DFT results

formula & system & functional & remark & result \\
\hline
bare TiN(100) & reaction Ru(EtCp)(NC4H4) → C11H12NRu* + H* (by C-H scission, on the surface's metal atoms; Ru(EtCp)(NC4H4) = (ethylcyclopentadienyl)(pyrrolyl)ruthenium) at a full inhibitor layer of bis(dimethylamino)dimethylsilane (bound by SiMe2(NMe2)2 → SiC4H12N* + C2H6N*; 1.1 per nm²), 1.78 nm² cell & rev-vdW-DF2//r2SCAN+rVV10 & not checked against measurements; an unconfirmed saddle & TS energy relative to separated reactants 1.31 eV; ΔE$_{TS}$, inhibited minus uninhibited surface, each at its best site 1.60 eV \\
amorphous HfO2 with 6.7 OH per nm² & tetrakis(dimethylamido)hafnium adsorbed on a full inhibitor layer of pinacolborane (bound by HBpin + H* → BC6H12O2* + H2; 3.3 per nm²), 1.19 nm² cell & transition-state theory on ωB97M-V//r2SCAN+rVV10 & not checked against measurements; one patch of a glass that a learned potential made; with estimated vibrations & log10 of the molecular desorption rate constant in s⁻¹ at 150 °C 11.3; log10 of the molecular desorption rate constant in s⁻¹ at 250 °C 12.8 \\
bare W(110) surface & reaction [C5H7O2]* + Mo(C6H6)2 → [C5H7O2]Mo(C6H6)* + C6H6 at a full inhibitor layer of acetylacetone (enol) (bound by Hacac → C5H7O2* + ½ H2; 2.7 per nm²), 1.48 nm² supercell, gas pressure 10 Pa & transition-state theory on optB88-vdW//r2SCAN+rVV10 & not checked against measurements; a spectator ligand has slipped on or left its metal; a structure isn't fully relaxed; from a constrained structure, not a true saddle; with estimated vibrations & log10 of the net rate per site in s⁻¹ at 150 °C, for this reaction in the absence of competing ones -14.4; log10 of the net rate per site in s⁻¹ at 250 °C, for this reaction in the absence of competing ones -11.8; log10 of the net rate per site in s⁻¹ at 350 °C, for this reaction in the absence of competing ones -9.9 \\
non-crystalline SiO$_{2}$ with 4.1 surface OH groups per square nanometer & reaction CCTBA → Co2(CO)5(C6H10)* + CO (CCTBA = dicobalt hexacarbonyl tert-butylacetylene), lateral cell area: 1.45 nm² & ωB97M-V//r2SCAN+rVV10 & r2SCAN+rVV10 missed its lab check on barriers; an approximate top, which may be no true saddle; an unconfirmed saddle; its electronic state is in doubt; one patch of a glass that a learned potential made; the saddle may be that of another motion; the slab has a lower form & TS energy relative to separated reactants 0.32 eV \\